First-principles data

## Ir (Fm-3m), solute Co on the (111) surface, unreconstructed, with the B step (close-packed, with a triangular microfacet), on the vicinal (332) surface with terraces 12.5 Å wide, one Co per 8.1 Å of step, with Co in place of a top-layer Ir atom at the step's foot
DFT (PBEsol) results
Co site moment, m(Co): 1.3 Bohr magnetons

## hexagonal Ru (elemental ruthenium) (P63/mmc), solute element Co at the (0001)-oriented free surface, (01-19) vicinal slab, no reconstruction, alternating A/B steps, avg. terrace width 10.5 Å, step type: B (close-packed, triangular microfacet), coverage: 1 Co per 8.1 Å of step, adatom site: terrace hcp
RPBE on rescaled PBEsol geometries results
Co site moment, m(Co): 1.7 Bohr magnetons